First-principles data

r2SCAN molecular dynamics run on β-Si3N4(0001) (6.0 NH2, 6.0 NH per nm²) after NH2 → F exchange at 4.0 per nm², one impact of a neutral 25 eV Ar atom, incident along the normal, aimed at a point 0.1 Å from the highest Si atom, on a line that passes 0.54 Å from H 0.8 Å above the top and 0.95 Å from N at the top, slab at 0 K, at the moment of the greatest force on the projectile (remark: one trajectory, not a mean) finished: F_projectile = 14.9 eV/Å, projectile–nearest Si distance = 1.90 Å, depth of the impinging particle referenced to the topmost atom of the host (positive downwards) = 0.00 Å
r2SCAN molecular dynamics run on initially bare TiN(100), after 5.6 exchanges per nm² of N for O, one impact of a neutral 25 eV Ar atom, incident along the normal, aimed at a point 0.1 Å from the highest Ti atom, on a line that passes 0.10 Å from Ti 0.2 Å below the top and 1.94 Å from N at the top, slab at 0 K, at the moment of the greatest force on the projectile (remark: one trajectory, not a mean) finished: F_projectile = 54.3 eV/Å, projectile–nearest Ti distance = 1.52 Å, depth of the impinging particle referenced to the topmost atom of the host (positive downwards) = -1.17 Å, kinetic energy (KE) of the impinging particle = 5.54 eV
r2SCAN molecular dynamics run on Si(100)-(2×1), with one F on each dimer atom, one impact of a neutral 25 eV F atom, incident along the normal, on a line that passes 1.31 Å from Si 2.5 Å below the top and 0.63 Å from Si 3.9 Å below the top, slab at 0 K, at the moment of the greatest force on the projectile (remark: one trajectory, not a mean) finished: F_projectile = 69.1 eV/Å, projectile–nearest Si distance = 1.12 Å, kinetic energy (KE) of the impinging particle = 5.68 eV